Calculated properties

r2SCAN run on rhombohedral Y-Mn-Fe compound Y3Mn2Fe7 (R-3m) finished: plasma frequency ωp = 2.82 eV, root-mean-square Fermi velocity = 3.63 ×10⁵ m/s, ρλ = 26.1 ×10⁻¹⁶ Ω m², minimum plasma frequency = 2.00 eV, ωp,max = 3.15 eV, resistivity–mean free path product along the best axis = 21.5 ×10⁻¹⁶ Ω m²
r2SCAN run on CaLa2Pt4Ge3 (P-4m2) finished: plasma frequency ωp = 3.62 eV, root-mean-square Fermi velocity = 4.34 ×10⁵ m/s, ρλ = 17.3 ×10⁻¹⁶ Ω m², minimum plasma frequency = 3.13 eV, ωp,max = 3.84 eV, resistivity–mean free path product along the best axis = 15.1 ×10⁻¹⁶ Ω m²